Computed values

Formula	Case	Functional	Remark	Result
gaseous MoCl5(SMe2)	name: pentachloro(dimethyl sulfide)molybdenum	G0W0@ωB97X-D3(BJ)//ωB97X-D3(BJ)	not checked against measurements	binding energy of occupied level 13 (counted from the highest, with levels of like energy grouped) 13.9 eV; binding energy of occupied level 14 (counted from the highest, with levels of like energy grouped) 14.0 eV; binding energy of occupied level 15 (counted from the highest, with levels of like energy grouped) 14.4 eV; binding energy of occupied level 16 (counted from the highest, with levels of like energy grouped) 15.3 eV; binding energy of occupied level 17 (counted from the highest, with levels of like energy grouped) 15.7 eV; binding energy of occupied level 18 (counted from the highest, with levels of like energy grouped) 16.4 eV
gaseous SiH2(NHtBu)	name: (tert-butylamido)dihydridosilicon	G0W0@ωB97X-D3(BJ)//ωB97X-D3(BJ)	not checked against measurements	binding energy of occupied level 13 (counted from the highest, with levels of like energy grouped) 15.3 eV; binding energy of occupied level 14 (counted from the highest, with levels of like energy grouped) 15.5 eV; binding energy of occupied level 15 (counted from the highest, with levels of like energy grouped) 16.3 eV; binding energy of occupied level 16 (counted from the highest, with levels of like energy grouped) 17.3 eV; binding energy of occupied level 17 (counted from the highest, with levels of like energy grouped) 18.9 eV; binding energy of occupied level 18 (counted from the highest, with levels of like energy grouped) 22.6 eV
gaseous WF4Cl2	name: dichlorotetrafluorotungsten	G0W0@ωB97X-D3(BJ)//ωB97X-D3(BJ)	not checked against measurements	binding energy of occupied level 13 (counted from the highest, with levels of like energy grouped) 25.7 eV; binding energy of occupied level 14 (counted from the highest, with levels of like energy grouped) 26.2 eV; binding energy of occupied level 15 (counted from the highest, with levels of like energy grouped) 37.4 eV; binding energy of occupied level 16 (counted from the highest, with levels of like energy grouped) 37.9 eV
gaseous LaCl2(OEt)	name: dichloro(ethoxo)lanthanum	G0W0@ωB97X-D3(BJ)//ωB97X-D3(BJ)	not checked against measurements	binding energy of occupied level 13 (counted from the highest, with levels of like energy grouped) 23.3 eV; binding energy of occupied level 14 (counted from the highest, with levels of like energy grouped) 23.6 eV; binding energy of occupied level 15 (counted from the highest, with levels of like energy grouped) 26.4 eV; binding energy of occupied level 16 (counted from the highest, with levels of like energy grouped) 26.7 eV; binding energy of occupied level 17 (counted from the highest, with levels of like energy grouped) 26.9 eV; binding energy of occupied level 18 (counted from the highest, with levels of like energy grouped) 30.5 eV
gaseous MoCl3(OiPr)	name: trichloro(isopropoxo)molybdenum	G0W0@ωB97X-D3(BJ)//ωB97X-D3(BJ)	not checked against measurements	binding energy of occupied level 13 (counted from the highest, with levels of like energy grouped) 13.6 eV; binding energy of occupied level 14 (counted from the highest, with levels of like energy grouped) 13.7 eV; binding energy of occupied level 15 (counted from the highest, with levels of like energy grouped) 14.0 eV; binding energy of occupied level 16 (counted from the highest, with levels of like energy grouped) 14.5 eV; binding energy of occupied level 17 (counted from the highest, with levels of like energy grouped) 14.7 eV; binding energy of occupied level 18 (counted from the highest, with levels of like energy grouped) 15.8 eV
gaseous Ru(CO)(PH3)	name: carbonyl(phosphine)ruthenium	G0W0@ωB97X-D3(BJ)//ωB97X-D3(BJ)	not checked against measurements; a ground state's spin is unsure	binding energy of occupied level 13 (counted from the highest, with levels of like energy grouped) 21.6 eV; binding energy of occupied level 14 (counted from the highest, with levels of like energy grouped) 33.6 eV
gaseous ReO2(OH)	name: hydroxodioxorhenium	G0W0@ωB97X-D3(BJ)//ωB97X-D3(BJ)	not checked against measurements	binding energy of occupied level 13 (counted from the highest, with levels of like energy grouped) 32.6 eV
gaseous SnFI2	name: fluorodiiodotin	G0W0@ωB97X-D3(BJ)//ωB97X-D3(BJ)	not checked against measurements	binding energy of occupied level 13 (counted from the highest, with levels of like energy grouped) 21.5 eV; binding energy of occupied level 14 (counted from the highest, with levels of like energy grouped) 21.9 eV; binding energy of occupied level 15 (counted from the highest, with levels of like energy grouped) 35.0 eV